Y-substituted wurtzite AlN (33.3% cation-site substitution), stress-free, one quasi-random Al32Y16N48 cell by DFT-LDA (remark: the same calculation in r2SCAN+rVV10 missed its lab check) => high-frequency dielectric constant perpendicular to the c axis 5.63, high-frequency relative permittivity ε∞ along c 5.71
wurtzite AlN with Sc on 41.7% of the cation sites, with the dopants filling adjacent basal planes in turn, stress-free, Al28Sc20N48 cell by HSE06 hybrid DFT (remark: the same calculation in r2SCAN+rVV10 missed its lab check) => high-frequency dielectric constant perpendicular to the c axis 4.93, high-frequency relative permittivity ε∞ along c 4.94
Sc-substituted wurtzite GaN (33.3% cation-site substitution), (0001) film at 0% biaxial strain, one quasi-random Ga32Sc16N48 cell by DFT (PBEsol) (remark: the same calculation in r2SCAN+rVV10 missed its lab check) => high-frequency dielectric constant perpendicular to the c axis 6.23, high-frequency relative permittivity ε∞ along c 6.46
In-substituted wurtzite Al0.83Sc0.17N (12.5% cation-site substitution), stress-free, one quasi-random Al34Sc8In6N48 cell by r²SCAN+rVV10 (remark: this method missed its lab check) => high-frequency dielectric constant perpendicular to the c axis 4.88, high-frequency relative permittivity ε∞ along c 5.09
(Zn, Zr)-codoped w-AlN with Zn on 4.17% and Zr on 4.17% of cation sites, stress-free, one quasi-random Al44Zn2Zr2N48 cell by DFT-LDA (remark: the same calculation in r2SCAN+rVV10 missed its lab check) => high-frequency dielectric constant perpendicular to the c axis 4.72, high-frequency relative permittivity ε∞ along c 4.97
(B, Gd)-codoped w-AlN with B on 12.5% and Gd on 12.5% of cation sites, stress-free, one quasi-random Al36B6Gd6N48 cell by DFT-LDA (remark: the same calculation in r2SCAN+rVV10 missed its lab check) => high-frequency dielectric constant perpendicular to the c axis 5.22, high-frequency relative permittivity ε∞ along c 5.31
wurtzite Al0.67Sc0.33N with Ca on 6.25% of the cation sites and compensating vacancies on 2.08% of the N sites, stress-free, one quasi-random Al29Sc16Ca3N47 cell by HSE06 hybrid DFT (remark: the same calculation in r2SCAN+rVV10 missed its lab check) => high-frequency dielectric constant perpendicular to the c axis 4.82, high-frequency relative permittivity ε∞ along c 5.02
wurtzite GaN with Gd on 33.3% of the cation sites, (0001) film at -3% biaxial strain, one quasi-random Ga32Gd16N48 cell by r²SCAN+rVV10 (remark: this method missed its lab check) => high-frequency dielectric constant perpendicular to the c axis 6.25, high-frequency relative permittivity ε∞ along c 6.34